First-principles data

- Mo3CoB3 (space group Cmcm), (130) surface, no spin: r2SCAN γ_surf 3.1 J/m2
- Ga24SnGe5O48 (space group P2/m): r²SCANh magnetic moment 0.0 μB per atom
- Hf3ZrN2 (space group C2/m), isolated Mo impurity: r2SCAN molybdenum heat of solution 1.27 eV, solution energy of Mo at the solubility limit 1.45 eV, ΔV per Mo atom -7.5 Å^3
- AgZn2GaSe4 (space group I-42m): DD-RSH-CAM with spin-orbit coupling calculated E_gap 2.3 eV
- (1 5 0) LaPtSi2 surface (space group Cmcm): r2SCAN workfunction 3.8 eV
- Hg8Zn7TiO16 (space group C2/m): r²SCANh density 9.18 g cm⁻³, E_compound − E_competing phases 149 meV/atom
- ScPd3Au2 (space group Cmmm): r2SCAN incompressibility 159 GPa
- InSbSe (space group Pnma): DD-RSH-CAM with spin-orbit coupling calculated smallest vertical gap relative to the band gap E_g, both from DD-RSH-CAM 0.15 eV
- Cu2ZnGeTe2Se2 (space group C2): r²SCAN+rVV10 density 5.85 g cm⁻³, E_compound − E_competing phases 36 meV/atom, cohesive energy 3.34 eV/atom
- BaCaPb (space group Pnma): HSE06 calculated direct band gap 0.66 eV, calculated band gap in the presence of spin-orbit coupling 0.37 eV
- Zn2TeSe (space group R3m): HSE06+D3 enthalpy of formation -0.7 eV/atom
- ZnIn2SnO6 (space group R3), Cu-on-In substitution: the study of a defect (r²SCAN, against HSE06's band edges) formation energy of the defect with the Fermi level at mid-gap, under growth conditions that favour it 1.18 eV
- LiBiSi2O6 (space group C2/c): HSE06 calculated direct band gap 4.91 eV
- BaGa2I6 (space group R3): r²SCAN+rVV10 magnetic moment 0.0 μB per atom
- Ca7FeNb8F48 (space group P-1): r2SCAN (remark: the magnetic order is undecided) magnetic moment 0.1 μB per atom
- Rb5As2Br2 (space group Cmce): r²SCAN+rVV10 degree of elongation of the equilibrium particle shape 1.09, Wulff shape flatness 1.28, fraction of the Wulff shape covered by the predominant {hkl} family 25 %, weighted surface energy of the Wulff shape 0.27 J/m2, formation energy E_f of 5 nm NPs -1.084 eV/atom, sphericity of the Wulff shape 0.91
- (2 0 1) CaCd3O4 surface (space group Cmmm): r2SCAN ionisation energy 4.6 eV
- Sr4NiRe2O12 (space group R-3m): r2SCAN calculated E_gap 1.7 eV
- ScCrTeO6 (space group P-31c): r2SCAN magnetic moment 0.0 μB per atom
- BaLaCuTe3 (space group Pnma), (001) surface: the study of adsorption in HSE06 (starting from r²SCAN+rVV10's structures) HSE06 adsorption energy of O 1.55 eV, HSE06 adsorption energy of S 0.20 eV, HSE06 adsorption energy difference ΔE_O* − ΔE_S* 1.35 eV
- Tb2Co2Al (space group Immm), (112) surface: r2SCAN γ_surf 1.3 J/m2
- Y3SnSe2 (space group C2/c): r²SCAN+rVV10 incompressibility 72 GPa
- NaLaOsH6 (space group F-43m): r2SCAN calculated direct band gap 3.07 eV
- Ruddlesden–Popper SrNd2Al2O7: HSE06 enthalpy of formation -3.3 eV/atom